DFT results

PBEsol+DMFT predicts that Cr2 S6 Ti1 in C2/m, #12 (+0.75% axial strain in the [010] direction) has a largest lasting moment of a d shell in the paramagnet of 2.537 μB and a largest instantaneous moment of a d shell of 2.937 μB.
PBEsol+DMFT gives AgFeSnSe4 in Imma (+1% biaxial strain in the (001) plane) a largest lasting moment of a d shell in the paramagnet of 1.010 μB, a largest instantaneous moment of a d shell of 1.795 μB and a mass enhancement of the quasiparticles of 1.985.
PBEsol+DMFT predicts that Mn2IrCo2AuAl2 in Imma has a largest lasting moment of a d shell in the paramagnet of 3.601 μB and a largest instantaneous moment of a d shell of 3.747 μB.
PBEsol+DMFT predicts that Al1 Co4 Ge1 Mn2 in P4/mmm, #123 has a largest lasting moment of a d shell in the paramagnet of 3.365 μB and a largest instantaneous moment of a d shell of 3.556 μB.
PBEsol+DMFT gives Hg1 Mn2 Pb1 Te4 in C2/m, #12 (in the HgPbZn₂Te₄ lattice) a largest lasting moment of a d shell in the paramagnet of 4.166 μB and a largest instantaneous moment of a d shell of 4.233 μB.
PBEsol+DMFT predicts that Cu7 Nb1 in Fm-3m, #225 (+0.8% biaxial strain parallel to (001)) has a largest lasting moment of a d shell in the paramagnet of 1.083 μB and a largest instantaneous moment of a d shell of 2.033 μB.
PBEsol+DMFT gives Ba2CoZnO2S2 in P3m1 a largest lasting moment of a d shell in the paramagnet of 2.821 μB and a largest instantaneous moment of a d shell of 2.858 μB.
PBEsol+DMFT gives Ag1 Fe1 Sc2 in P4/mmm, #123 a largest lasting moment of a d shell in the paramagnet of 0.138 μB, a largest instantaneous moment of a d shell of 1.658 μB and a mass enhancement of the quasiparticles of 1.106.
PBEsol+DMFT predicts that tetragonal SrCuO₂ (pressure: 4 GPa) has a largest lasting moment of a d shell in the paramagnet of 0.170 μB, a largest instantaneous moment of a d shell of 0.757 μB and a mass enhancement of the quasiparticles of 1.649.
PBEsol+DMFT predicts that Fe7 Pt1 in Pmmm, #47 has a largest lasting moment of a d shell in the paramagnet of 2.285 μB and a largest instantaneous moment of a d shell of 2.593 μB.
PBEsol+DMFT gives Co4 Cu2 Ni1 Rh1 in P4/mmm, #123 (in the Ir₂RhCo₄Ni lattice) a largest lasting moment of a d shell in the paramagnet of 1.287 μB, a largest instantaneous moment of a d shell of 1.763 μB and a mass enhancement of the quasiparticles of 3.397.
PBEsol+DMFT gives O6 V2 W1 in P4₂/mnm, #136 (uniaxially strained by +1.5% along [100], zero transverse strain) a largest lasting moment of a d shell in the paramagnet of 1.910 μB and a largest instantaneous moment of a d shell of 2.151 μB.
PBEsol+DMFT gives Ba3 Nb2 O9 Zr1 in P-3m1, #164 a largest lasting moment of a d shell in the paramagnet of 0.258 μB, a largest instantaneous moment of a d shell of 1.477 μB and a mass enhancement of the quasiparticles of 1.264.
PBEsol+DMFT predicts that In1 Mn1 Rh2 in P4/mmm, #123 (-1% biaxial strain parallel to (001)) has a largest lasting moment of a d shell in the paramagnet of 3.989 μB and a largest instantaneous moment of a d shell of 4.092 μB.
PBEsol+DMFT predicts that Ru1 Si1 Zr1 in P-62m, #189 has a largest lasting moment of a d shell in the paramagnet of 0.093 μB, a largest instantaneous moment of a d shell of 1.482 μB and a mass enhancement of the quasiparticles of 1.080.
PBEsol+DMFT predicts that As2 Ba1 Cd1 Mn1 O2 Zn2 in I4mm, #107 has a largest lasting moment of a d shell in the paramagnet of 4.601 μB and a largest instantaneous moment of a d shell of 4.642 μB.